Calculated properties

Task: estimate the CHGNet 0.3.0 (machine-learned potential) result for Ni2Ga2Sn in P-3m1 (-4.5% biaxial strain in the (0001) plane, other dimensions held).
Answer: energy relative to the unstrained structure 51.83 meV atom⁻¹ and avg. in-plane stress (+ = tension) -13.52 GPa

Task: estimate the hybrid DFT (HSE06) result for Mo3Al5 in Cmmm (on the lattice of Ta3Al5).
Answer: computed band gap E_g 0.00 eV

Task: estimate the DFT (r2SCAN) result for ordered AgBr0.2I0.8 in I4/mmm, tetragonal.
Answer: a 4.301 Å, unit-cell edge length c 30.17 Å, mass density 6.707 g/cc, ⟨d_NN⟩ 2.956 Å, shortest Br nearest-neighbour distance 2.883 Å and maximum first-shell bond length around bromine 3.041 Å

Task: estimate the hybrid DFT (HSE06) result for Na2HgSnCl6 in R3, rhombohedral.
Answer: computed minimum direct band gap 2.974 eV and orientationally averaged effective hole mass (harmonic average) 1.241 mₑ